Computed values

compound & space group & case & functional & remark & result \\
\hline
Al (aluminum) & No. 225 & substitutional Ga (Al site) at the 1/2⟨110⟩ dislocation of edge character, 1/2⟨110⟩(111) slip system, dislocation line along ⟨112⟩, one defect every 9.8 Å along the dislocation & r2SCAN on PBEsol geometries & this method missed its lab check & segregation energy to the dislocation, sign chosen so that positive means attraction 0.10 eV \\
H2 adsorbed on Mo(110) precovered with 2.7 CH2CHCH2 per nm² & - & 1.12 nm² cell & optB88-vdW//rev-vdW-DF2 & the same calculation in rev-vdW-DF2 missed its lab check on clean surfaces; it may split as it lands & change in E$_{ads}$ with respect to the pristine surface (positive = less strongly bound) 0.00 eV \\
vacancy-compensated antipolar Pbca-Hf$_{0.5}$Zr$_{0.5}$O$_{2}$ (6.25 cation% Gd, 3.12 cation% Ce, 1.56% of O sites vacant) & - & fully relaxed Zr$_{15}$Hf$_{14}$Gd$_{2}$CeO$_{63}$ supercell, one special quasi-random structure & DFT (PBEsol) & not checked against measurements & E − E_Pca2_1 -5.8 meV per formula unit \\
AlN(0001), with NH2 on three in four of the top Al atoms and NH3 on the rest, carrying the product of Mo(CO)6 → Mo(CO)5* + CO & - & reaction Mo(CO)5* + H2 → Mo(CO)5(H2) (which leaves the surface), surface cell area 1.00 nm², p = 10 Pa & transition-state theory on rev-vdW-DF2//r2SCAN+rVV10 & not checked against measurements; the polar slab has an unscreened field & Arrhenius activation energy E$_{a}$ with the adsorbed state as initial state, T = 250 °C 0.90 eV; lg(k/s⁻¹) for the reaction starting from the adsorbed state, 250 °C 2.7; log10 of the reverse rate constant in s⁻¹ at 250 °C 8.3; log10 γ (γ = reaction probability per collision) at 250 °C -9.2 \\
substrate-free Hf$_{0.5}$Zr$_{0.5}$O$_{2}$ film 5 cation layers thick, cut parallel to the (101) plane of the tetragonal P42/nmc crystal & - & hkl relative to a 3.6 Å × 3.6 Å × 5.2 Å cell, alternating Hf and Zr cation planes, each surface covered with 3 HCl per 45 Å² cell & r2SCAN on r2SCAN+rVV10 geometries & not checked against measurements; it may have no barrier to the lower form; only metastable & surface energy γ (mean of both faces, relative to the crystal and free HCl at 0 K) -0.13 J/m^2; ΔE vs. bulk m-phase (P21/c) and free HCl at 0 K 78.0 meV per cation; adsorption energy per HCl relative to the bare film (negative if favorable) -1.317 eV \\
H-terminated Si(110) (one H per top-layer Si atom) & - & reaction Si-H* + BuSH → Si-SBu* + H2 (BuSH = butanethiol), 1.25 nm² supercell & rev-vdW-DF2//r2SCAN+rVV10 & r2SCAN+rVV10 missed its lab check on barriers & surface reaction barrier starting from the adsorbed state 1.70 eV; transition-state level, with the zero of energy at the separated reactants 1.31 eV \\
rutile TiO2 with 7 Ge for Ti in 8 formula units & - & one quasi-random cell, stress-free, space group Immm & r2SCAN+rVV10 & not checked against measurements & VBM O fraction 1; Ti character of the CBM 0.80; Ge character of the CBM 0.13; O character of the CBM 0.07 \\
NH$_{3}$ on the α-cristobalite SiO$_{2}$(101) facet with 4.9 NH$_{2}$ moieties per nm² & - & coverage 0.61 × 10¹⁴ cm⁻², molecular state & RPBE-D3//r2SCAN+rVV10 & not checked against measurements; the surface is metastable, as it has a lower form & adsorption energy (negative if bound) -0.41 eV \\
CH$_{3}$CH$_{2}$CH* → CH$_{3}$CH$_{2}$C* + H* step on the Si-terminated PtSi(011) slab (axes b < a < c) & - & - & harmonic transition-state theory on r2SCAN+rVV10//rev-vdW-DF2 & the same calculation in rev-vdW-DF2 missed its lab check on barriers; the surface itself rearranges & 300 °C reverse rate constant per site at unit coverages, log10(k/s⁻¹) 1.4 \\
scandium-doped ZrO$_{2}$, monoclinic P21/c polymorph, 6.25% cation-site substitution, 1.56% of O sites vacant as compensation & - & lattice-matched to the polar phase's (001) plane under +2% biaxial strain, own minimum-energy orientation, cation disorder from a single Zr$_{30}$Sc$_{2}$O$_{63}$ SQS & r2SCAN+rVV10 & not checked against measurements & energy relative to the polar orthorhombic Pca2_1 film -66.3 meV per formula unit \\
a 3-layer stack of MoSi2N4 in AbBcBbA CaAbAaC AbBcBbA stacking & - & sites lettered from the bottom, anions in capitals & DFT-LDA & not checked against measurements & vdW gap d$_{vdW}$ between layers 1 and 2 from the bottom (atomic plane to atomic plane) 2.996 Å; vdW gap d$_{vdW}$ between layers 2 and 3 from the bottom (atomic plane to atomic plane) 2.996 Å \\
short-circuited MoN(0001)/Hf$_{0.5}$Zr$_{0.5}$O$_{2}$(111)/MoN(0001) capacitor with a polar Pca2_1 film and N-terminated electrodes & - & 6 cation planes in the ordered alloy film, lattice mismatch taken up by straining the NiAs-type MoN, sharp-interface monodomain model, polarization relative to the cubic fluorite parent & r2SCAN+rVV10 & not checked against measurements; the electrode is strained by up to 5.4%; an electrode reconstructed & E$_{⊥}$ in the film (normal to the film plane, negative if opposing P) -1.9 MV/cm \\